DFT results

compound; space group; system; functional; remark; DOS near EF (about ±0.2 eV) [states/eV per atom]
(100) orthorhombic Ti2MoAl3 surface; Cmmm, orthorhombic; slab thickness = 6.1 Å; HSE12; -; 0.344
(100) orthorhombic ZrNbSb surface; Pnma, orthorhombic; slab thickness = 3.7 Å; DFT (PBEsol); doubtful; 1.143
(110) tetragonal Ti4NiZn surface; P4/mmm, tetragonal; slab thickness = 4.2 Å; r2SCAN+rVV10; -; 1.255
CaCu2Si; R-3m; (11-20) surface, 6.1 Å film; MS0; -; 0.392